Computed values

When an O vacancy in a TiN(111)/monoclinic HfO<sub>2</sub>(001)/TiN(111) stack (7.3 Å from the electrode's outer plane at interface 2, in the monoclinic HfO2, at a site bonded to 3 Hf, 6.3×10¹³ per cm²) is calculated with LAK (remark: one site in one model), the charge state at the electrode's Fermi level is 0.00 e and the number of Bader electrons that the electrode gains from the defect is 0.03.
When C substituting for O in a Ti<sub>3</sub>AlC(001)/monoclinic HfO<sub>2</sub>(001)/Ti<sub>3</sub>AlC(001) stack (9.2 Å from the electrode's outer plane at interface 1, in the monoclinic HfO2, at a site bonded to 3 Hf, 7.5×10¹³ per cm²) is calculated with r2SCAN (remark: one site in one model), the charge state at the electrode's Fermi level is -2 e, the number of Bader electrons that the electrode gains from the defect is -0.21, the Bader charge of the C atom is -1.93 e and the length of the C atom's shortest bond, to Hf is 2.090 Å.